DFT results

With r2SCAN+U+rVV10, we obtain for CeNiBr6 (P-31m, No. 162) a splitting between the top valence band and the next same-spin band of 0.02 eV.
With r2SCAN+rVV10, we obtain for GdYO2Br2 (P4mm, No. 99) a splitting between the top valence band and the next same-spin band of 0.05 eV.
With r2SCAN+rVV10, we obtain for CsPb2PdBr8 (P-1, No. 2) a splitting between the top valence band and the next same-spin band of 0.32 eV.
Calculations on cubic KCoF3 with r2SCAN+U yield a splitting between the top valence band and the next same-spin band of 0.00 eV.
Calculations on KCo2Cr3S8 (C2/m, No. 12) with r²SCAN yield a splitting between the top valence band and the next same-spin band of 0.01 eV.
With r2SCAN+rVV10, we obtain for Tl9CeTe6 (I4/m, No. 87) a splitting between the top valence band and the next same-spin band of 0.03 eV and a separation of the valence-band edges of the two spin channels of 0.04 eV.
With r²SCAN, we obtain for Ag3Cr3TiS8 (Cm, No. 8) a splitting between the top valence band and the next same-spin band of 0.24 eV.
Calculations on CrNb2O6 (P4_2/mnm, No. 136) with r2SCAN+U yield a splitting between the top valence band and the next same-spin band of 0.00 eV.